Computed values

MgLuNO (space group Pmma, No. 51) by DFT (r2SCAN) -> lattice constant a 4.614 Å, cell length b 3.828 Å, unit-cell parameter c 6.148 Å, ρ 7.013 g/cm3, nearest-neighbor distance averaged over all atoms 2.074 Å
ScGaAl2N4 (space group Pmm2), +3% biaxial strain in the (001) plane by DFT (r2SCAN) -> lattice constant a 3.293 Å, cell length b 6.602 Å, unit-cell parameter c 4.357 Å, ρ 3.938 g/cm3, nearest-neighbor distance averaged over all atoms 1.948 Å, minimum distance from Al to its nearest neighbors 1.923 Å